Computed values

Task: estimate the r2SCAN meta-GGA result for the (01-12) face of Sc-Hf-Al compound Sc3HfAl8 [R3m] (outermost layer 6 Al, subsurface ScHf).
Answer: WF 4.30 eV

Q: What does r2SCAN meta-GGA give for the orthorhombic Co2P(100) surface (outermost layer Co, subsurface Co, P, P, Co, Co and Co)?
A: The WF is 4.17 eV.

Task: estimate the r2SCAN meta-GGA result for the (001) face of Y-Au-Al compound Y3Au2Al [P4/mmm] (outermost layer Au, subsurface Y).
Answer: WF 4.34 eV

Task: estimate the r2SCAN meta-GGA result for the (001) face of niobium oxide (Nb4O5) [P42/nmc] (outermost layer 2 Nb, subsurface 5 O).
Answer: WF 3.99 eV

Task: estimate the r²SCAN+rVV10 result for the (100) face of strontium indium phosphide (Sr5In2P6) [Pbam] (outermost layer Sr, subsurface P and P).
Answer: WF 3.30 eV

Q: What does r2SCAN meta-GGA give for the (101) face of La-Cu-Al compound LaCuAl3 [I4mm] (outermost layer Al, subsurface Cu)?
A: The WF is 4.57 eV.

Q: What does r2SCAN meta-GGA give for the (100) face of cerium ytterbium sulfide (CeYbS3) [Cmcm] (outermost layer CeYbS3, subsurface CeYbS3)?
A: The WF is 5.03 eV.

Task: estimate the r²SCAN+rVV10 result for the NaCl-type GdTe(111) surface (outermost layer half a plane of Gd, subsurface Te).
Answer: WF 3.22 eV

Task: estimate the r2SCAN meta-GGA result for the (001) face of lanthanum aluminum germanide (La2Al3Ge4) [Cmce] (outermost layer Al, subsurface Ge).
Answer: WF 4.00 eV

Q: What does r2SCAN meta-GGA give for the delta-Ni2Al3(10-10) surface [P-3m1] (outermost layer Al, subsurface NiAl)?
A: The WF is 3.98 eV.

Task: estimate the r2SCAN meta-GGA result for the Cr3CAs(001) surface [Cmcm] (outermost layer CrAs, subsurface Cr).
Answer: WF 4.31 eV

Q: What does r2SCAN meta-GGA give for the (110) face of iridium silicide (Ir3Si) [I4/mcm] (outermost layer Ir, subsurface 2 Ir)?
A: The WF is 5.25 eV.